Simulation summary

## BaCd2P2 (P-3m1)
r2SCAN+rVV10 results
magnetization M: 0.00 μ_B/atom